First-principles data

## HfPtAl in P31m, neutral Pt-on-Al antisite, 27-atom cell
r2SCAN results
D(E) averaged from about 0.4 eV below to about 0.4 eV above E$_{F}$: 0.452 states/eV per atom

## Fe$_{3}$MnSi$_{4}$ in R3, #146
vdW-DF-cx results
D(E) averaged from about 0.4 eV below to about 0.4 eV above E$_{F}$: 0.860 states/eV per atom
spin polarization near E$_{F}$: -7.02 %
maximum atom-resolved spin moment: 0.427 μB